First-principles data

When a (0001)-oriented rhombohedral BiInS2 surface (No. 166) (outermost layer a half layer of S, subsurface In) is calculated with r²SCAN+rVV10, the work function Φ is 5.09 eV.
We ran r²SCAN with HSE06 band edges on Si_{Al} in orthorhombic K2LiAlP2 (No. 72) and found that its charge-state transition level (+1/0) referenced to the VBM is 2.21 eV, its charge-state transition level (+1/0) under the CBM is 0.43 eV, its charge-state transition level (0/-1) referenced to the VBM is 2.45 eV and its charge-state transition level (0/-1) under the CBM is 0.20 eV.
When a single arsenic impurity atom in D8m W5Si3 is calculated with r2SCAN meta-GGA (remark: it replaces Si), the ΔH_sol at saturation is 1.25 eV and the change in volume on solute incorporation is 1.9 Å³ per solute atom.
When a (1-20)-oriented triclinic ordered In0.7Ga0.3 surface (No. 2) (outermost layer In7Ga3, subsurface In7Ga3) is calculated with r2SCAN meta-GGA, the Ga surface-atom displacement along the outward normal, referenced to the slab center is -0.16 angstrom.
When v_{F} in orthorhombic BaAuSF (No. 67) (in the growth limit that most favours this defect) is calculated with r²SCAN with HSE06 band edges, the defect formation energy ΔHD,q (q = +1, EF = EV) is 0.66 eV.
When Va_{O}^0 in monoclinic AlV3O9 (No. 15) (Wyckoff position 8f (0.17, 0.04, 0.85), in the O-rich limit) is calculated with r2SCAN meta-GGA, the E_form is 3.32 eV.
When F_{O} in monoclinic YScO2(O2) (No. 8) (Wyckoff position 2a (0.59, 0, 0.76)) is calculated with r²SCAN with HSE06 band edges, the emission FWHM at room temperature for electron capture in charge state 0 is 0.75 eV.
When the Sn_{In}–v_{Ga} center in monoclinic InGaZnO4 (No. 10) (ordered alloy structure) is calculated with r2SCAN meta-GGA (remark: v_Ga(-2) can rearrange into a lower defect; v_Ga can rearrange into a lower defect), the complex binding energy for (Sn_{In}-v_{Ga})^-1 formed from Sn_{In}^+1 + v_{Ga}^-2 (isolated defects minus complex) is 0.76 eV.